DFT results

With PBEsol+DMFT, we obtain for Ni2MnMgN (P4/mmm) a largest lasting magnetic moment of any d shell in the paramagnetic regime of 3.174 Bohr magnetons and an instantaneous d-shell moment (maximum over sites) of 3.382 Bohr magnetons.